Calculated properties

HSE06 hybrid DFT predicts that the vacancy–aluminum complex (VIn–AlZn) in InGaZnO₄ (IGZO) [P2/m, no. 10] (Ga and Zn ordered in rows, charge -1, spin 1/2, on the In site with 6 O at a mean 2.19 Å, about Cs symmetry, nucleus: Zn with 5 O at 1.96 to 2.22 Å, 2.02 Å from the atom with the most spin) has a ⁶⁷Zn quadrupolar coupling constant C_Q of -8.24 MHz, an electric field gradient asymmetry parameter of 0.52, a ∫(ρ↑ − ρ↓) dV over the atom's Voronoi cell of 0.006 electrons, a net s-electron spin within the atom's projector augmented-wave sphere of -0.004 electrons, an atomic p spin population ρ_p (PAW sphere) of -0.004 electrons and an atomic d spin population ρ_d (PAW sphere) of 0.014 electrons.
HSE06 hybrid DFT gives the vacancy–copper complex (VO–CuZn) in wurtzite zinc oxide [P6₃mc, no. 186] (charge +2, spin 1/2, about Cs symmetry, nucleus: Zn with 4 O at 1.95 to 2.01 Å, 3.15 Å from the atom with the most spin, mean of 2 alike) a ⁶⁷Zn quadrupolar coupling constant C_Q of 8.46 MHz, an electric field gradient asymmetry parameter of 0.74, a ∫(ρ↑ − ρ↓) dV over the atom's Voronoi cell of 0.004 electrons, an atomic p spin population ρ_p (PAW sphere) of 0.001 electrons and an atomic d spin population ρ_d (PAW sphere) of 0.003 electrons.
r²SCAN on HSE06 geometries gives the zinc–zinc complex (ZnSi–ZnSi) in diamond cubic silicon (charge +1, spin 1/2, about C2h symmetry, nucleus: Zn with 3 Si at 2.37 to 2.41 Å and 1 Zn at 2.77 Å, part of the defect, 2.37 Å from the atom with the most spin, mean of 2 alike) (remark: probably depends on the cell's size; sensitive to the k-mesh) a ⁶⁷Zn quadrupolar coupling constant C_Q of 49.3 MHz and a ∫(ρ↑ − ρ↓) dV over the atom's Voronoi cell of 0.049 electrons.